Computed values

1. In₂Co₆CN in #225: DFT-LDA (remark: doubtful) mixing energy relative to Co₃InN and Co₃InC in the Pm3̄m structure 7.986 meV atom⁻¹